First-principles data

Task: estimate the r²SCAN result for a self-trapped hole (STH) in monoclinic IrV3O9 (space group C2/c).
Answer: energy gain upon self-trapping 0.04 eV

Q: What does r2SCAN+rVV10 give for a configurationally random alloy of Sc2Te0.75S2.25 (space group Fddd)?
A: The cell volume per atom is 23 A^3/atom.